First-principles data

[detailed balance with unit sticking on rev-vdW-DF2] Al(CH3CH(CH2)CH3)2(Me-amd) adsorbed on Al/Cu-terminated θ-CuAl2(101), Me-amd: N,N'-dimethylacetamidinate (remark: this method missed its lab check on binding energies): log10(kd/s⁻¹) for desorption at 200 °C = 3.9, log10(kd/s⁻¹) for desorption at 300 °C = 6.7, log10(kd/s⁻¹) for desorption at 400 °C = 8.7
[detailed balance with unit sticking on r2SCAN+rVV10//rev-vdW-DF2] CH3Cl adsorbed on Al-terminated D023-ZrAl3(110) (remark: the same calculation in rev-vdW-DF2 missed its lab check on binding energies): log10(kd/s⁻¹) for desorption at 200 °C = 10.9, log10(kd/s⁻¹) for desorption at 300 °C = 11.4, log10(kd/s⁻¹) for desorption at 400 °C = 11.8